| formula | space group | system | functional | remark | result |
|---|---|---|---|---|---|
| Ti4CrPd3 | P4/mmm | (110) surface, 6.2 Å film | PBEsol | - | magnetic moment 0.08 μB per atom |
| LiBaP | #187 | - | LDA | - | theoretical band gap 0.59 eV |
| Cu<sub>4</sub>SnGeTe<sub>6</sub> | #8 | - | r²SCAN | - | density 6.038 g/cm³; mean distance to the nearest neighbour 2.585 Å; lattice constant a 7.399 Å; lattice constant b 12.83 Å; lattice constant c 7.399 Å; β of the conventional cell 108.4 ° |
| TaNb<sub>3</sub>AsP<sub>3</sub> | #5 | - | PBEsol | - | shear modulus (Hill average) 114.3 GPa; Young's modulus (Hill average) 288.2 GPa; Poisson's ratio (Hill average) 0.260 |
| Cu<sub>3</sub>Si<sub>2</sub> | #166 | neutral vacant Si site, 35-atom supercell | HSE06 | - | density of states within about 0.4 eV of the Fermi level 0.245 states/eV per atom |
| Ba<sub>3</sub>SrSn<sub>2</sub>O<sub>8</sub> | #38 | - | HSE06 | - | volume 16.0 Å³ per atom |
| TiVZn4 | P4/mmm | (110) surface, 3.8 Å film | WC | - | magnetic moment 0.23 μB per atom |
| Hf<sub>6</sub>TiMnPd<sub>4</sub> | #107 | - | SevenNet-0 (machine-learned potential) | not the ground state | formation energy -0.47 eV per atom |
| SrReO<sub>3</sub> | #12 | Sb substituting for Re, substitution level 1/6 | HSE06 | - | lattice constant a 12.93 Å; lattice constant b 5.776 Å; lattice constant c 4.264 Å; mean distance from the doped site to its 5 nearest neighbours 2.108 Å; change in volume per atom 1.743 % |
| Sr<sub>3</sub>Ir<sub>2</sub>Ga<sub>4</sub> | #12 | (010) slab, slab thickness = 4.5 Å | HSE06 | - | work function 2.81 eV |
| Hf<sub>2</sub>PdAl<sub>3</sub> | #194 | Si substituting for Al, substitution level 1/18 | r²SCAN | - | lattice constant a 5.287 Å; lattice constant c 8.305 Å; mean distance from the doped site to its 12 nearest neighbours 2.820 Å; change in volume per atom -0.658 % |
| Mg<sub>5</sub>S<sub>3</sub>TeSe | #44 | - | r²SCAN | doubtful | electron effective mass 0.33 electron masses |
| MnFe<sub>5</sub>Sn<sub>2</sub> | #38 | - | PBEsol | - | mean distance from Fe to its 12 nearest neighbours 2.643 Å |
| V6CrGe | Pm-3 | - | r²SCAN | - | density of states within about 0.4 eV of the Fermi level 0.881 states/eV per atom |
| ScInBiO<sub>2</sub> | #107 | - | HSE06 | - | volume 18.3 Å³ per atom |
| MgB<sub>2</sub>S<sub>4</sub> | #87 | - | PBEsol | - | lowest optical phonon at the zone centre (negative if imaginary) 53.74 cm⁻¹ |
| Ti<sub>3</sub>VTe<sub>6</sub> | #148 | - | PBEsol+DMFT | - | largest lasting moment of a d shell in the paramagnet 2.283 μB; largest instantaneous moment of a d shell 2.715 μB |
| CaLa<sub>2</sub>Cu<sub>2</sub>O<sub>6</sub> | #139 | - | PBEsol | - | bulk modulus 147 GPa |
| FeCoPt | #187 | (11-20) slab, slab thickness = 6.1 Å | r²SCAN | - | work function 4.89 eV |
| YSeF | #194 | (11-20) slab, slab thickness = 3.9 Å | PBEsol | - | electron affinity 5.03 eV |
| In<sub>2</sub>GeTe | #122 | Sn substituting for Ge, substitution level 1/8 | r²SCAN | - | lattice constant a 6.428 Å; lattice constant c 12.87 Å; mean distance from the doped site to its 4 nearest neighbours 2.763 Å; change in volume per atom 1.425 % |
| Rb<sub>6</sub>AlSb<sub>3</sub> | #11 | neutral vacant Sb site (8-fold site), pure-element reservoirs, 40-atom supercell | SevenNet-l3i5 (machine-learned potential) | - | formation energy 1.48 eV |
| Ta3NbV | C2/m | - | r²SCAN | - | formation energy 0.04 eV per atom |
| Ba<sub>3</sub>In<sub>2</sub>O<sub>5</sub>Se | #123 | neutral vacant Ba site (12-fold site), pure-element reservoirs, 33-atom supercell | PET-OMAD-S+D3(BJ) (machine-learned potential) | - | formation energy 7.79 eV |